Computed values

1. bare AlN(10-10), reacted SiMe3(NMe2) (split into C4H12NSi (on Al and N) and CH3 (on Al)), coverage 1.08 per nm²: r2SCAN on r2SCAN+rVV10 geometries (remark: other products may be lower) shift of the vacuum level by the adsorbate (relative to the adsorbate-free surface) -0.80 eV